Relaxed structures from a DFT study of CH3CH2CH2 adsorbed on Si-terminated Mo5Si3(110)

They can include metastable forms and reference structures, such as a clean host or a free molecule. Learned potentials proposed many of the starting structures, and made any amorphous part.

A slab (C3H7Mo30Si24), relaxed in rev-vdW-DF2 with the first 21 atoms held:
64
Lattice="10.0396 0 0 -0.743 10.012 0 0 0 25" pbc="T T F"
Si 9.141 0.834 6
Si 7.344 2.503 6
Si 5.547 4.172 6
Si 3.75 5.84 6
Si 1.953 7.509 6
Si 0.156 9.178 6
Mo 6.842 0.161 7.01
Mo 1.4 1.508 7.01
Mo 3.248 3.498 7.01
Mo 7.846 4.845 7.01
Mo -0.346 6.835 7.01
Mo 4.251 8.183 7.01
Si 4.121 0.834 7.129
Si 0.527 4.172 7.129
Si 6.973 7.509 7.129
Mo 8.93 2.409 8.058
Mo 5.758 2.597 8.058
Mo 5.335 5.746 8.058
Mo 2.164 5.935 8.058
Mo 1.741 9.083 8.058
Mo 8.61 9.272 8.058
Mo 5.002 0.018 9.425
Si 0.759 0.854 9.381
Si 7.474 0.86 9.386
Mo 3.241 1.649 9.439
Mo 1.408 3.358 9.44
Si 7.213 4.144 9.382
Si 3.891 4.153 9.381
Mo -0.353 4.989 9.425
Mo 7.847 6.681 9.425
Si 0.279 7.504 9.377
Si 3.626 7.513 9.375
Mo 6.097 8.337 9.425
Mo 5.345 5.777 10.707
Mo 2.147 5.918 10.724
Mo 1.756 9.099 10.724
Mo 8.601 9.24 10.704
Mo 8.947 2.444 10.8
Mo 5.744 2.568 10.802
Mo 6.831 0.113 11.721
Mo 1.42 1.513 11.733
Mo 3.226 3.495 11.731
Mo 7.856 4.904 11.704
Mo -0.352 6.826 11.737
Mo 4.258 8.195 11.728
Si 4.125 0.829 11.845
Si 6.972 7.51 11.845
Si 0.518 4.182 11.853
Si 9.138 0.753 12.713
Si 5.551 4.251 12.722
Si 3.745 5.848 12.745
Si 0.162 9.172 12.747
Si 1.955 7.51 12.752
Si 7.355 2.506 12.874
H 6.209 0.01 14.502
C 7.408 2.596 14.806
H 8.355 2.126 15.127
H 5.271 2.298 15.088
H 7.477 3.665 15.06
C 6.254 0.418 15.527
C 6.22 1.943 15.529
H 7.18 0.038 15.988
H 5.398 0 16.077
H 6.215 2.304 16.573

A slab (C3H7Mo30Si24), relaxed in rev-vdW-DF2 with the first 21 atoms held:
64
Lattice="10.0396 0 0 -0.743 10.012 0 0 0 25" pbc="T T F"
Si 9.141 0.834 6
Si 7.344 2.503 6
Si 5.547 4.172 6
Si 3.75 5.84 6
Si 1.953 7.509 6
Si 0.156 9.178 6
Mo 6.842 0.161 7.01
Mo 1.4 1.508 7.01
Mo 3.248 3.498 7.01
Mo 7.846 4.845 7.01
Mo -0.346 6.835 7.01
Mo 4.251 8.183 7.01
Si 4.121 0.834 7.129
Si 0.527 4.172 7.129
Si 6.973 7.509 7.129
Mo 8.93 2.409 8.058
Mo 5.758 2.597 8.058
Mo 5.335 5.746 8.058
Mo 2.164 5.935 8.058
Mo 1.741 9.083 8.058
Mo 8.61 9.272 8.058
Mo 5.002 0.021 9.44
Si 0.767 0.807 9.383
Si 7.484 0.816 9.382
Mo 3.24 1.651 9.426
Mo 1.402 3.344 9.424
Si 3.874 4.167 9.377
Si 7.222 4.176 9.377
Mo -0.348 5.001 9.425
Mo 7.852 6.692 9.425
Si 0.286 7.536 9.382
Si 3.61 7.528 9.382
Mo 6.091 8.323 9.44
Mo 8.939 2.441 10.706
Mo 5.741 2.581 10.724
Mo 5.351 5.762 10.724
Mo 2.158 5.902 10.704
Mo 1.758 9.115 10.797
Mo 8.593 9.239 10.802
Mo 6.821 0.157 11.733
Mo 1.412 1.565 11.709
Mo 3.241 3.487 11.737
Mo 7.853 4.858 11.735
Mo -0.359 6.78 11.707
Mo 4.269 8.187 11.735
Si 0.528 4.173 11.845
Si 6.979 7.501 11.85
Si 4.112 0.843 11.853
Si 9.145 0.915 12.721
Si 7.338 2.51 12.745
Si 3.755 5.836 12.746
Si 1.941 7.426 12.718
Si 5.547 4.173 12.752
Si 0.16 9.194 12.864
C 0.109 9.129 14.787
H 9.231 7.172 14.912
H 8.08 8.506 14.955
H 1.111 8.801 15.124
H 0.704 0.141 15.169
C 9.07 8.185 15.326
C 9.056 8.128 16.853
H 8.275 7.444 17.216
H -0.016 7.777 17.243
H 8.862 9.122 17.283

A slab (C3H7Mo30Si24), relaxed in rev-vdW-DF2 with the first 21 atoms held:
64
Lattice="10.0396 0 0 -0.743 10.012 0 0 0 25" pbc="T T F"
Si 9.141 0.834 6
Si 7.344 2.503 6
Si 5.547 4.172 6
Si 3.75 5.84 6
Si 1.953 7.509 6
Si 0.156 9.178 6
Mo 6.842 0.161 7.01
Mo 1.4 1.508 7.01
Mo 3.248 3.498 7.01
Mo 7.846 4.845 7.01
Mo -0.346 6.835 7.01
Mo 4.251 8.183 7.01
Si 4.121 0.834 7.129
Si 0.527 4.172 7.129
Si 6.973 7.509 7.129
Mo 8.93 2.409 8.058
Mo 5.758 2.597 8.058
Mo 5.335 5.746 8.058
Mo 2.164 5.935 8.058
Mo 1.741 9.083 8.058
Mo 8.61 9.272 8.058
Mo 5.005 0.012 9.409
Si 0.781 0.839 9.397
Si 7.466 0.837 9.381
Mo 3.234 1.663 9.447
Mo 1.418 3.348 9.45
Si 3.87 4.168 9.396
Si 7.219 4.169 9.383
Mo -0.358 4.993 9.41
Mo 7.853 6.691 9.428
Si 0.283 7.507 9.382
Si 3.622 7.507 9.384
Mo 6.091 8.327 9.429
Mo 8.961 2.407 10.734
Mo 5.721 2.597 10.741
Mo 5.341 5.752 10.72
Mo 2.165 5.897 10.744
Mo 1.734 9.117 10.736
Mo 8.603 9.262 10.724
Mo 6.832 0.147 11.729
Mo 7.846 4.853 11.735
Mo -0.359 6.83 11.732
Mo 4.258 8.188 11.735
Si 4.175 0.777 11.776
Si 0.456 4.231 11.775
Si 6.971 7.507 11.844
Mo 1.427 1.543 11.885
Mo 3.209 3.451 11.889
Si 7.343 2.501 12.74
Si 1.954 7.512 12.742
Si 9.11 0.81 12.761
Si 5.564 4.184 12.763
Si 3.764 5.861 12.762
Si 0.142 9.155 12.772
H 1.468 1.939 13.827
C 2.388 2.648 13.815
H 1.908 3.539 14.258
H 3.932 1.203 14.353
C 3.357 2.021 14.824
H 4.1 2.785 15.113
H 1.932 0.686 15.796
C 2.645 1.482 16.067
H 2.082 2.278 16.578
H 3.363 1.059 16.784

A slab (C3H7Mo30Si24), relaxed in rev-vdW-DF2 with the first 21 atoms held:
64
Lattice="10.0396 0 0 -0.743 10.012 0 0 0 25" pbc="T T F"
Si 9.141 0.834 6
Si 7.344 2.503 6
Si 5.547 4.172 6
Si 3.75 5.84 6
Si 1.953 7.509 6
Si 0.156 9.178 6
Mo 6.842 0.161 7.01
Mo 1.4 1.508 7.01
Mo 3.248 3.498 7.01
Mo 7.846 4.845 7.01
Mo -0.346 6.835 7.01
Mo 4.251 8.183 7.01
Si 4.121 0.834 7.129
Si 0.527 4.172 7.129
Si 6.973 7.509 7.129
Mo 8.93 2.409 8.058
Mo 5.758 2.597 8.058
Mo 5.335 5.746 8.058
Mo 2.164 5.935 8.058
Mo 1.741 9.083 8.058
Mo 8.61 9.272 8.058
Mo 5.002 0.017 9.425
Si 0.795 0.82 9.382
Si 7.463 0.834 9.377
Mo 3.245 1.652 9.44
Mo 1.405 3.354 9.438
Si 3.854 4.187 9.381
Si 7.224 4.173 9.377
Mo -0.353 4.989 9.424
Mo 7.863 6.698 9.425
Si 0.306 7.517 9.383
Si 3.599 7.499 9.383
Mo 6.082 8.32 9.425
Mo 8.944 2.425 10.725
Mo 5.743 2.579 10.725
Mo 5.367 5.757 10.707
Mo 8.575 9.262 10.703
Mo 2.134 5.917 10.801
Mo 1.774 9.099 10.796
Mo 6.831 0.153 11.737
Mo 1.403 1.527 11.734
Mo 3.246 3.475 11.73
Mo 7.859 4.856 11.735
Mo -0.394 6.821 11.711
Mo 4.304 8.197 11.708
Si 0.519 4.178 11.844
Si 6.974 7.509 11.848
Si 4.13 0.823 11.854
Si 9.136 0.84 12.746
Si 5.553 4.168 12.746
Si 3.828 5.851 12.723
Si 0.075 9.164 12.71
Si 7.344 2.504 12.753
Si 1.96 7.512 12.881
H 1.203 4.923 14.571
C 1.966 7.652 14.808
H 1.844 8.735 14.996
H -0.094 7.034 15.099
H 2.974 7.386 15.169
C 1.174 5.348 15.587
C 0.895 6.848 15.555
H 0.395 4.809 16.145
H 2.144 5.134 16.062
H 0.831 7.23 16.589

A slab (C3H7Mo30Si24), relaxed in rev-vdW-DF2 with the first 21 atoms held:
64
Lattice="10.0396 0 0 -0.743 10.012 0 0 0 25" pbc="T T F"
Si 9.141 0.834 6
Si 7.344 2.503 6
Si 5.547 4.172 6
Si 3.75 5.84 6
Si 1.953 7.509 6
Si 0.156 9.178 6
Mo 6.842 0.161 7.01
Mo 1.4 1.508 7.01
Mo 3.248 3.498 7.01
Mo 7.846 4.845 7.01
Mo -0.346 6.835 7.01
Mo 4.251 8.183 7.01
Si 4.121 0.834 7.129
Si 0.527 4.172 7.129
Si 6.973 7.509 7.129
Mo 8.93 2.409 8.058
Mo 5.758 2.597 8.058
Mo 5.335 5.746 8.058
Mo 2.164 5.935 8.058
Mo 1.741 9.083 8.058
Mo 8.61 9.272 8.058
Mo 4.996 0.005 9.425
Si 0.775 0.839 9.375
Si 7.466 0.831 9.377
Mo 3.247 1.662 9.425
Mo 1.408 3.354 9.425
Si 3.879 4.198 9.385
Si 7.206 4.189 9.382
Mo -0.353 4.986 9.438
Mo 7.853 6.694 9.44
Si 0.295 7.489 9.382
Si 3.619 7.482 9.382
Mo 6.093 8.327 9.425
Mo 8.944 2.424 10.725
Mo 5.749 2.565 10.708
Mo 1.747 9.116 10.703
Mo 8.592 9.254 10.724
Mo 5.352 5.781 10.795
Mo 2.153 5.904 10.802
Mo 6.836 0.149 11.737
Mo 1.407 1.52 11.729
Mo 3.238 3.446 11.716
Mo 7.869 4.851 11.733
Mo -0.362 6.832 11.735
Mo 4.262 8.232 11.708
Si 4.122 0.832 11.845
Si 0.532 4.166 11.843
Si 6.963 7.518 11.854
Si 7.35 2.498 12.749
Si 5.547 4.099 12.71
Si 1.965 7.592 12.717
Si 0.151 9.184 12.745
Si 9.143 0.833 12.752
Si 3.761 5.825 12.882
H 2.498 3.463 14.513
C 3.861 5.955 14.812
H 4.747 6.59 14.994
H 2.99 6.559 15.123
H 4.796 4.065 15.334
C 2.657 3.829 15.545
C 3.922 4.67 15.64
H 1.764 4.414 15.82
H 2.706 2.945 16.198
H 4.108 4.947 16.693
